Calculated properties

α-cristobalite SiO2(101) with 4.9 single silanols per nm², band of the torsion of OH bonded to Si (one mode per cell) at the reacting site before the step O-Ru(C5H5)(CO)2* + H2O → O-Ru(OH)(CO)2* + CpH (earlier: RuCpEt(CO)2 binds at O-H and loses Et as C2H6), 1.6 nm² cell
functional: r2SCAN+rVV10
remark: such values missed their lab check in r2SCAN+rVV10; less sure, as it couples to atoms that were held
harm. freq.: 547 cm-1
harmonic frequency ω of the deuterated analog (D for H): 401 cm-1